Task: estimate the optB88-vdW//r2SCAN+rVV10 result for the reaction [C5H4N]* + HfI4 → I* + [C5H4N]HfI3* at a full inhibitor layer of pyridine (bound by pyridine → C5H4N* + ½ H2; 4.7 per nm²) on bare W(110) (1.48 nm² cell) (remark: not checked against measurements).
Answer: reaction energy from the separated reactants to the adsorbed products 1.16 eV